crystal	symmetry	system	method	remark	N(E_F) [states/(eV atom)]
TiN	No. 225	Cl randomly substituted for N, 12% of N sites, equivalent to 5.8 per 100 total lattice sites	r2SCAN on PBEsol geometries	-	0.45
RhSi	Pnma	randomly placed interstitial O atoms, 6.0 per 100 lattice sites	LDA on PBEsol geometries	many defects may have changed form on relaxing	0.34
TiC	No. 225	O randomly substituted for C, 24% of C sites, equivalent to 12.0 per 100 total lattice sites	PBEsol	-	0.32
NiAl	No. 221	randomly distributed Ni vacancies, 6% of Ni sites, equivalent to 2.8 per 100 total lattice sites	LDA on PBEsol geometries	-	0.39
RhAl	No. 221	freestanding 0.63-nm-thick (110)-oriented thin film, 3 monolayers	r2SCAN	-	0.482
Nb	No. 229	free-standing [100] NW (diameter 1.52 nm), 33 atoms per period	RPBE on rescaled r2SCAN geometries	functionals differ widely on its moments; its moments gain little, and may vanish with more k-points	1.38
Al2Ti	Cmmm	randomly placed Ti atoms on Al sites, 6.2 per 100 lattice sites, or 9% of the Al sites	r2SCAN on PBEsol geometries	run without spin, though such a defect may be magnetic	0.59
TiAl	No. 123	free-standing [110] NW (diameter 0.76 nm), indices of the four-atom cell, 8 atoms per repeat, as Al4Ti4	r2SCAN	magnetic here, unlike the bulk, perhaps spuriously	0.453